Computed values

| Formula | Symmetry | Method | Remark | ΔH$_{f}$ [eV/atom] |
|---|---|---|---|---|
| Hf2CS | R-3m | rSCAN | doubtful: it includes the strain energy of another functional's geometry | -1.46 |